DFT results

Compound, Symmetry, System, Functional, Surface energy [J/m²]
Cd2(SeO3)(SeO4), "Cm, no. 8", (010) face, DFT-r2SCAN, 0.47